Simulation summary

DFT-r2SCAN predicts that Al3Pd2NiHf3 in P-62m has a G of 77 GPa and an elastic modulus (E) of 198 GPa.

DFT-r2SCAN predicts that cubic CsSnCl3 in Pm-3m has a G of 11 GPa and an elastic modulus (E) of 29 GPa.

DFT-r2SCAN predicts that SnHgCa in P63mc has a G of 30 GPa and an elastic modulus (E) of 76 GPa.

DFT-r2SCAN predicts that Zr6SnBAs in P-6 has a G of 82 GPa and an elastic modulus (E) of 203 GPa.

DFT-r2SCAN predicts that Ni6Ge2Si in P-62m has a G of 54 GPa and an elastic modulus (E) of 147 GPa.

DFT-r2SCAN predicts that BiMg2AlO6 in C2/m has a G of 64 GPa and an elastic modulus (E) of 162 GPa.

DFT-PBE gives SnAgMg in F-43m a G of 20 GPa and an elastic modulus (E) of 53 GPa.

DFT-r2SCAN predicts that MnAsTe in P21/c has a G of 25 GPa and an elastic modulus (E) of 66 GPa.